Calculated properties

crystal  method  remark  E_seg relative to the most stable bulk Au site (negative = bound) [eV]
C diffusion along the Σ5 (210)[001] symmetric tilt grain boundary in fcc Au  r²SCAN  this method missed its lab check  -0.68